* thermal ALD of Al3Ti on Al-terminated Al3Ti(110) from Ti(CH3)Cl3, then Al(CH3)3, then H2, doses: 10 Pa for 2 s then 100 Pa for 10 s then 100 Pa for 10 s, with 5 s purges: a mean-field microkinetic model on r2SCAN+rVV10//rev-vdW-DF2 (worse than guessing on published processes) (remark: this model missed its lab check; the model has no sink for the precursor's carbon, so any that stays limits growth; saturation is unsure, as dense layers rebuild the surface; self-limited growth, with solid TiC favoured) net growth per cycle of aluminum at a deposition temperature of 300 °C 7.2 atoms/nm², net growth per cycle of titanium at a deposition temperature of 300 °C 3.0 atoms/nm²
* rutile-type iridium dioxide: r2SCAN + SOC + Boltzmann transport (remark: the same calculation in r2SCAN missed its lab check) ρ$_{ph}$ along the a axis at 295 K 11.2 μΩ·cm, phonon-limited electrical resistivity along c at 295 K 18.2 μΩ·cm, ρ$_{ph}$,avg at 295 K (average over directions) 12.9 μΩ·cm
* amorphous multicomponent oxide with In, Ga and Zn cations in a mole ratio of 3:1:1, O atom (of a hydroxyl; neighbours Ga at 1.94 Å (which has 4 O), Zn at 2.06 Å (4 O); H at 0.972 Å; 0.97 Å from the defect) at interstitial H (charge +1; as a hydroxyl; nearest metals Ga at 2.4 Å, Zn at 2.7 Å, Zn at 2.8 Å, Zn at 2.9 Å and Ga at 3.0 Å): LAK ΔSCF on r2SCAN geometries (remark: a learned potential made the glass; without the cell's charged background, about 0.2 eV higher per unit of positive charge) O 1s BE shift vs. mean O BE of the defect-free film 2.03 eV
* 3R-molybdenum disulphide (R3m), Cr replacing Mo: r2SCAN+rVV10 Bader charge of the Cr atom in charge state 0 1.20 e, Bader charge of the Cr atom in charge state -1 1.25 e
* amorphous InGaZnO4, Ga atom (bonded to 4 O at 1.80 to 1.92 Å), defect-free, quenched sample 4: LAK on r2SCAN geometries (remark: such values missed their lab check; a learned potential made the glass) ⁷¹Ga quadrupole coupling constant (C_Q) 22.3 MHz
* reaction CH$_{3}$C(O)CC(CH)O* + O* → CH$_{2}$C(O)CC(CH)O* + OH* on the Mo(110) surface: optB88-vdW//rev-vdW-DF2 (remark: the same calculation in rev-vdW-DF2 missed its lab check) activation energy E$_{a}$ (reference: reactants adsorbed separately) 1.61 eV
* clean Si(001)-2x1, reaction Si3H8(g) → SiH(SiH3)2* + H* (dissociative adsorption) at the two atoms of one dimer (bare Ge and bare Ge), A = 2.36 nm² per surface cell: r2SCAN+rVV10 (remark: this method missed its lab check on barriers) activation energy with respect to the adsorbed reactant 0.40 eV, transition-state energy relative to the separated reactants -0.37 eV, reverse activation barrier E$_{a}$(rev) 1.82 eV, overall barrier height, largest energy difference between any state and a later, higher one 0.40 eV
* beta-silicon nitride (P6$_{3}$/m), C replacing Si paired with B replacing Si, charge 0, spin 1/2, about C1 symmetry, nucleus: N with 3 Si at 1.75 to 1.76 Å, 2.78 Å from the atom with the most spin: DD-PBE0 on HSE06 geometries ¹⁴N isotropic hyperfine coupling constant 6.19 MHz, ¹⁴N dipolar HFCC A$_{dip}$ (A∥ = A$_{iso}$ + 2A_dip) 3.92 MHz, ¹⁴N nuclear quadrupole coupling constant -1.96 MHz, net spin within the atom's Voronoi cell 0.067 electrons
* hydroxylated monoclinic ZrO2(-111), with 4.5 bridging OH per nm², carrying the product of Mo(CO)6 → Mo(CO)5* + CO, reaction Mo(CO)5* + H2 → Mo(CO)4(H2)* + CO, A = 1.33 nm² per cell: ωB97M-V//r2SCAN+rVV10 (remark: not checked against measurements; the ligand could probably leave far faster unaided) energy barrier with respect to the adsorbed state 1.06 eV, transition-state energy relative to the separated reactants 0.83 eV
* hydroxylated monoclinic HfO2(-111), with 2.3 terminal OH and 2.3 bridging OH per nm², band of the Hf-O stretch of OH bonded to two Hf (mixed with the skeletal bend at Hf bonded to three Cl and three O; one mode per cell) at the reacting site before the step O-HfCl3* + H2O → O-HfCl2(OH)* + HCl (earlier: HfCl4 binds at O-H and loses Cl as HCl), 1.3 nm² cell: rev-vdW-DF2 bond length averaged over the stretching bonds 2.159 Å
* MgO (Fm-3m), interstitial Pt: G₀W₀@r2SCAN + r2SCAN relaxation energies (remark: a lower state may be missing; spin-orbit coupling matters here, and is left out; less sure for a partly filled d or f shell; an unsure finite-size correction; the host's gap may be too narrow; not converged with the cell's size; not checked against measurements) ε(+1/+2) − E$_{v}$ 3.01 eV
* the reaction SiCl2SiCl3* → SiCl3* + SiCl2* on Si-terminated CoSi2(111): r2SCAN+rVV10//rev-vdW-DF2 (remark: not checked against measurements) ΔE$_{rxn}$ (species adsorbed separately) -0.92 eV